CsNaO2Cl [Cm, #8] by SevenNet-0 (machine-learned potential) (remark: doubtful: it relaxed to a cell whose proportions differ from the given one's by over 8%) => E_f -1.26 eV/atom
LuAuTe2 [R-3m, #166] by LDA (remark: doubtful: it includes the strain energy of another functional's geometry) => E_f -0.60 eV/atom
ordered Ba0.25Sr0.75S [P4/mmm, #123] by SevenNet-l3i5 (machine-learned potential) => E_f -2.12 eV/atom
ScHfSnN [P63mc, #186] by WC (remark: doubtful: it includes the strain energy of another functional's geometry) => E_f -1.31 eV/atom
LuH2S2Cl [P21/m] by HSE06 => E_f -1.23 eV/atom
MgCu2S2 [R-3m] by WC (remark: doubtful: it includes the strain energy of another functional's geometry) => E_f -0.63 eV/atom
Sn3SiO8 [P3] by r2SCAN => E_f -1.78 eV/atom
AgCu2Pt [P-6m2, #187] by PBEsol => E_f -0.01 eV/atom
Zr7Cr [Cmmm, #65] by HSE06 => E_f 0.22 eV/atom
ordered Mg0.5Cd0.5Te [Pmc21, #26] by r2SCAN => E_f -0.81 eV/atom
TiTaSi2 [P2/m] by PBEsol => E_f -0.27 eV/atom
CsYCdBr6 [P312, #149] by vdW-DF3-opt2 (remark: doubtful: it relaxed to a cell whose proportions differ from the given one's by over 8%) => E_f -1.80 eV/atom